LDA predicts that orthorhombic CoNiIrSi₆ [#44] (remark: doubtful: it includes the strain energy of another functional's geometry) has a CoNi₂Si₆–CoIr₂Si₆ mixing energy (Immm endmembers as reference) of -7.667 meV per atom.